| formula | space group | system | method | remark | result | experiment |
|---|---|---|---|---|---|---|
| L10 NiPt | P4/mmm | - | GGA-PBEsol | - | formation energy -0.09 eV/atom | Pt0.5Ni0.5 (alloy, Fm-3m): formation enthalpy -9.264 kJ/mol (298 K, solid solution, from solid Pt and Ni) |
| InAuSb2 | P3m1 | Ga-on-Au substitution, substituted fraction x = 1/9 | r²SCAN | - | unit cell dimension a 4.371 angstrom; c 7.692 angstrom; mean dopant-site bond length (CN = 4) 2.699 angstrom; volume change per atom 0.344 % | - |
| LiMg3 | Fm-3m | - | LDA | - | density of states within about 0.4 eV of the Fermi energy 0.319 states/eV per atom; G_VRH 19.40 GPa; VRH Young's modulus 48.97 GPa; mixing energy relative to Li and Mg in the Im-3m structure -62.34 meV atom⁻¹; Poisson's ratio (Hill) 0.263 | - |
| PdAu | R-3m | neutral Pd-on-Au antisite, supercell of 32 atoms | rVV10 | doubtful | density of states within about 0.4 eV of the Fermi energy 0.727 states/eV per atom | - |
| chalcopyrite ZnGeP2 | I-42d | - | GGA-PBE | - | formation energy -0.22 eV/atom | formation enthalpy -96.7 kJ/mol |
| Ta2NbGe4Si2 | C222 | (001)-oriented surface, t_film = 13.4 Å | r²SCAN | - | E_surf 1.94 J m⁻² | - |
| CdZnTe2 | P-4m2 | neutral Zn-on-Te antisite, relative to the pure elements, supercell of 32 atoms | revPBE | doubtful: it includes the strain energy of another functional's geometry | defect formation enthalpy ΔHf 2.57 eV | - |
| Sn5ZnO6 | Pm | sheet, 2 layers | r2SCAN+D3(BJ) | - | orientationally averaged effective hole mass (harmonic average) 1.333 m_e | - |